## Cu11Sb3 (space group Pm), neutral Sb-on-Cu antisite (site 1 of 11), 28-atom cell, Cu-rich
DFT (LDA) results
remark: doubtful: it includes the strain energy of another functional's geometry
energy of formation: 1.02 eV

## Mg4Pd3 (space group R-3, rhombohedral), neutral missing Pd atom, in the magnesium-rich limit, using a cell of 28 atoms
DFT (r2SCAN) results
energy of formation: 0.18 eV

## La5Si2Te (space group Fmmm, orthorhombic), neutral missing La atom (3-fold site), 32-atom host supercell, chemical potentials taken from the elemental phases
PET-OMat-S (machine-learned potential) results
energy of formation: 1.27 eV

## Zr5Si2As (space group Fmmm, orthorhombic), neutral N in an interstitial position, 32-atom host supercell, chemical potentials taken from the elemental phases
PET-OMat-S (machine-learned potential) results
energy of formation: -2.11 eV

## antiperovskite Fe3ZnC, neutral missing C atom, 35-atom host supercell, chemical potentials taken from the elemental phases
DFT (PBEsol) results
energy of formation: 0.37 eV

## SrHfB2C2 (space group P-3m1, trigonal), neutral missing C atom, 24-atom host supercell, chemical potentials taken from the elemental phases
DFT (r2SCAN) results
energy of formation: 3.16 eV

## MgCd2SeTe2 (space group C2, monoclinic), neutral interstitial Cd, 24-atom host supercell, chemical potentials taken from the elemental phases
PET-OMAD-S (machine-learned potential) results
energy of formation: 1.03 eV

## Ni2P2O7 (space group C2/m), neutral O vacancy (site 3 of 3), 33-atom cell, from the pure elements
r²SCAN+rVV10 results
remark: not the ground state; doubtful: it includes the strain energy of another functional's geometry
energy of formation: 4.47 eV

## TiW (space group Pmmn, orthorhombic), neutral missing Ti atom (next to 6 Ti and 8 W), in the titanium-rich limit, using a cell of 32 atoms
DFT (PBEsol) results
energy of formation: 2.31 eV

## SnSi10C (space group Pm, monoclinic), neutral Si on the Sn site, 72-atom host supercell, chemical potentials taken from the elemental phases
MACE-MPA-0 (machine-learned potential) results
energy of formation: -0.48 eV

## IrNi2CuAl4 (space group Pmm2), neutral Ni vacancy (site 2 of 4), 32-atom cell, from the pure elements
r²SCAN+rVV10 results
energy of formation: 1.09 eV

## Nb4Mn3Fe (space group Pmmm, orthorhombic), neutral H in an interstitial position, 32-atom host supercell, chemical potentials taken from the elemental phases
MACE-MPA-0 (machine-learned potential) results
energy of formation: 0.12 eV

## Sr2Ni4SnSb3 (space group P-4m2, tetragonal), neutral Sn on the Ni site (site 1 of 3), 30-atom host supercell, chemical potentials taken from the elemental phases
DFT (r2SCAN) results
energy of formation: 1.43 eV

## Ba2CuO2F (space group R-3m, rhombohedral), neutral missing O atom, 42-atom host supercell, chemical potentials taken from the elemental phases
SevenNet-0 (machine-learned potential) results
energy of formation: 4.81 eV

## TaNb2MoS8 (space group Pmm2, orthorhombic), neutral missing S atom (site 1 of 4), 24-atom host supercell, chemical potentials taken from the elemental phases
HSE06+D3(BJ) results
remark: doubtful: it includes the strain energy of another functional's geometry
energy of formation: 3.62 eV

## Zr3W3N4 (space group C2), neutral N vacancy (site 1 of 2), 30-atom cell, from the pure elements
DFT (r2SCAN) results
energy of formation: 2.33 eV

## Sr2Mg2SiGe (space group P4mm), neutral N interstitial, 24-atom cell, from the pure elements
DFT (PBEsol) results
energy of formation: -0.48 eV

## Al2NP (space group Pmn21, orthorhombic), neutral missing N atom, 32-atom host supercell, chemical potentials taken from the elemental phases
DFT (LDA) results
remark: doubtful: it includes the strain energy of another functional's geometry
energy of formation: 4.61 eV

## Pd3In2S2 (space group R-3m, rhombohedral), neutral O in an interstitial position, 28-atom host supercell, chemical potentials taken from the elemental phases
DFT (PBEsol) results
energy of formation: -0.27 eV

## Ba3NbTi2O9 (space group P-3m1), neutral Nb-on-Ti antisite, 30-atom cell, from the pure elements
DFT (r2SCAN) results
energy of formation: 1.45 eV

## Ga2AlN2As (space group Pm, monoclinic), neutral Al on the Ga site (site 3 of 4), 24-atom host supercell, chemical potentials taken from the elemental phases
r²SCAN+D4 results
energy of formation: -1.09 eV

## Mg8Pt2Bi3 (space group Cmmm, orthorhombic), neutral Mg on the Pt site, 26-atom host supercell, chemical potentials taken from the elemental phases
SevenNet-0 (machine-learned potential) results
energy of formation: 3.00 eV

## Ni6SiS2 (space group I4mm, tetragonal), neutral Ni on the Si site, 36-atom host supercell, chemical potentials taken from the elemental phases
MACE-MPA-0 (machine-learned potential) results
energy of formation: 2.13 eV

## Ru2Rh9Pt (space group P4/mmm, tetragonal), neutral missing Rh atom (site 4 of 4), 48-atom host supercell, chemical potentials taken from the elemental phases
DFT (r2SCAN) results
energy of formation: 1.84 eV

## Rb3RhF6 (space group P-1, triclinic), neutral missing Rb atom (6-fold site), 30-atom host supercell, chemical potentials taken from the elemental phases
SevenNet-l3i5 (machine-learned potential) results
energy of formation: 3.11 eV

## Ga4AlP2As3 (space group P1), neutral Ga vacancy (site 3 of 4), 30-atom cell, from the pure elements
mBEEF results
remark: doubtful: it includes the strain energy of another functional's geometry
energy of formation: 4.42 eV

## HfTi2VO8 (space group Cm, monoclinic), neutral missing Ti atom (6-fold site), 36-atom host supercell, chemical potentials taken from the elemental phases
SOGGA11 results
remark: doubtful: it includes the strain energy of another functional's geometry
energy of formation: 8.07 eV

## Na2CdGeO4 (space group I-4, tetragonal), neutral Ge on the Cd site, 40-atom host supercell, chemical potentials taken from the elemental phases
r²SCAN+D3(BJ) results
energy of formation: 0.89 eV

## Pb6SeTe5 (space group Pmmm, orthorhombic), neutral missing Te atom (site 3 of 3), 24-atom host supercell, chemical potentials taken from the elemental phases
DFT (r2SCAN) results
energy of formation: 2.28 eV

## Sc4Rh2CoPd (space group R-3m, rhombohedral), neutral Co on the Pd site, 32-atom host supercell, chemical potentials taken from the elemental phases
DFT (PBEsol) results
energy of formation: 1.07 eV

## La2FeNiGe4 (space group Amm2, orthorhombic), neutral missing Ni atom, 32-atom host supercell, chemical potentials taken from the elemental phases
MACE-MPA-0 (machine-learned potential) results
energy of formation: 1.08 eV

## Ba3LaO4 (space group C2/m), neutral N interstitial, 32-atom cell, from the pure elements
DFT (PBEsol) results
energy of formation: 0.48 eV